When Ru2GaBi (P21) is calculated with DFT (PBEsol), the density of states within about 0.2 eV of the Fermi level is 0.792 states/eV per atom. When ordered W0.5Mo0.5 (Imma) is calculated with DFT (PBEsol), the density of states within about 0.2 eV of the Fermi level is 0.527 states/eV per atom.